Compound, System, Method, Remark, NQCC C_Q for ¹⁷O [MHz], Electric-field-gradient (EFG) asymmetry η
InGaZnO4 quenched into the amorphous state at 270 K ps⁻¹, "O atom (bonded to 2 In and 1 Zn; 3.69 Å from the defect) at an O vacancy (charge 0; the missing O was bonded to 2 In and 1 Ga; nearest metals In at 1.0 Å, In at 2.2 Å, Ga at 2.9 Å, Ga at 3.4 Å and Zn at 3.7 Å)", r2SCAN, such values missed their lab check; a learned potential made the glass; the structure isn't a minimum in HSE06, 5.57, 0.62